DFT results

We ran PBEsol on TiSiC2 (P63mc, #186) (-2% biaxial strain in the (0001) plane) and found that its softest optical mode frequency at q = 0 (negative if unstable) is 85.68 cm⁻¹.